First-principles data

| Formula | Space group | Method | net magnetization [μB/atom] |
|---|---|---|---|
| tetragonal Ti2FeGe2 | P4/mbm | r2SCAN | 0.00 |
| tetragonal Rb4NbO4 | I-4 | r²SCAN+rVV10 | 0.08 |
| tetragonal Ni4In | I4/m | r2SCAN | 0.32 |
| Ni2Rh4Pt3 | C2/m | r2SCAN | 0.62 |
| tetragonal FePd2 | I4/mmm | r2SCAN | 1.34 |
| YbMo2Al4 | I4/mmm | r2SCAN | 0.00 |
| tetragonal Ce2RhIr3Si4 | P-4m2 | r2SCAN | 0.00 |
| cubic Rb2InWF6 | Fm-3m | r²SCAN+U | 0.00 |
| Sr4Ti3TaO12 | Im-3m | r²SCAN+U | 0.05 |
| CoRhZnGe | F-43m | r2SCAN | 0.00 |
| Ag5Br2F5 | P-1 | r2SCAN | 0.00 |
| tetragonal Co2RuZnN | P4/mmm | r2SCAN | 0.00 |
| tetragonal SrCa2Y | P4/mmm | r2SCAN | 0.17 |
| monoclinic Ni2Ge3O8 | C2/m | r²SCAN+U | 0.00 |
| FeGa2VO6 | C2/c | r²SCAN+U | 0.00 |
| CuNiGeS4 | Imma | r2SCAN | 0.14 |
| monoclinic NpPu2F8 | C2/m | r²SCAN+U | 1.36 |
| EuCr2F12 | P-1 | r²SCAN+U+rVV10 | 0.60 |
| orthorhombic La2CoPd | Amm2 | r2SCAN | 0.00 |
| trigonal Zr3TeBr7 | P3m1 | r²SCAN+rVV10 | 0.00 |
| monoclinic copper difluoride | C2/m | r2SCAN | 0.00 |
| orthorhombic KNi4(PO4)3 | Pnnm | r²SCAN+U | 0.20 |
| monoclinic K3Zn2IrO6 | C2/m | r2SCAN | 0.00 |
| monoclinic Cu2AsPO7 | Cm | r²SCAN+U | 0.00 |